First-principles data

We ran transition-state theory on optB88-vdW//r2SCAN+rVV10 (no better than guessing on published processes) on the initial uptake of (cyclopentadienyl)tris(dimethylamido)hafnium after the inhibitor diethyl sulfide (100 Pa; a layer with a one-molecule gap in each cell wherever it stays) on bare Cu(111) vs. a-HfO2 (6.7 OH/nm²) (precursor at 10 Pa) (remark: r2SCAN+rVV10 missed its lab check on sticking probabilities; first steps on ideal surfaces, not a film's selectivity; one patch of a glass that a learned potential made; this approach missed its lab check on selectivity; uptake on Cu(111) is rough) and found that its log10 of the Cu(111)/HfO2 uptake rate ratio at 150 °C is -0.1, its log10 of the Cu(111)/HfO2 uptake rate ratio at 250 °C is -0.8 and its log10 of the Cu(111)/HfO2 uptake rate ratio at 350 °C is -1.6.